DFT results

am-InGaZnO4, O atom (bonded to 3 In and 1 Zn at 2.08 to 2.33 Å), defect-free, quenched sample 3; LAK on r²SCAN geometries (remark: such values missed their lab check; a learned potential made the glass); ¹⁷O NMR quadrupolar coupling parameter C_Q 3.11 MHz